First-principles data

Within HSE06, the (11-20) facet of K<sub>2</sub>PtSi<sub>2</sub> (P-3m1) (11.5 Å thin film) is found to have an electron affinity χ of 3.33 eV.

Within TPSS, the (0 1 0) facet of TiSiN<sub>2</sub>O (Cc) (8.7 Å thin film) is found to have an electron affinity χ of 3.25 eV.